Formula & Symmetry & Method & Result \\
\hline
tetragonal Sc$_4$CSeS$_2$ & I4/mmm & r2SCAN meta-GGA & density 4.025 g/cc; average nearest-neighbor distance 2.441 Å; lattice parameter a 5.174 Å; c-axis length 10.32 Å; average distance between S and its 6 nearest neighbours 2.603 Å; average distance between Se and its 6 nearest neighbours 2.710 Å \\
monoclinic Ag$_3$I$_2$ClBr$_6$ & C2/m & r2SCAN meta-GGA & density 4.920 g/cc; average nearest-neighbor distance 2.692 Å; lattice parameter a 7.505 Å; lattice constant b 12.46 Å; c-axis length 7.902 Å; lattice parameter β (conventional cell) 94.01 ° \\